OH-terminated α-cristobalite SiO$_{2}$(101) with 4.9 single Si-OH groups per nm², band of the antisymmetric Ga-C stretch of CH3 bonded to Ga (one mode per cell) at the reacting site after the step O-H* + GaMe3 → O-GaMe2* + CH4, 1.6 nm² surface cell by r2SCAN+rVV10 (remark: not checked against measurements; the product may have lower forms) -> infrared intensity I$_{⊥}$ (per cell, field perpendicular to the surface plane) 1.2 km/mol
H/Si(110) (H-capped everywhere but the reacting site), band of the symmetric Si-H stretch of SiH2 bonded to Cl and Si (one mode per cell) at the reacting site after the step SiH2Cl2(g) → SiH2Cl* + Cl* (at two bonded surface atoms (bare Si and bare Si)), 1.3 nm² surface cell by DFT-PBEsol (remark: not checked against measurements; the product may have lower forms) -> infrared intensity I$_{⊥}$ (per cell, field perpendicular to the surface plane) 0.6 km/mol